Task: estimate the r²SCAN result for Ga2PtMg8 [#12].
Answer: mean atoms-in-molecules (AIM) basin volume for Mg 7.8 Å^3, mean atoms-in-molecules (AIM) basin volume for Pt 56.6 Å^3 and mean atoms-in-molecules (AIM) basin volume for Ga 48.3 Å^3